Simulation summary

r2SCAN+rVV10 predicts that the reaction Hf* + 4 F* + 3 Si(CH3)3(OCH3)(g) → Hf vacancy + HfF(OCH3)3(g) + 3 SiF(CH3)3(g) at a top Hf atom (originally bonded to already come out onto the surface, 6.3 Å from its site, and has 6 F) on fluorinated (-111) facet of m-HfO₂ carrying 18.3 F per square nanometre (in a rebuilt form of the surface, 1.31 nm² cell) (remark: this method missed its lab check on which materials etch; the surface has many rebuilt forms, and lower ones may exist; the surface is metastable, as it has a lower form) has an overall reaction energy per removed atom of 2.53 eV.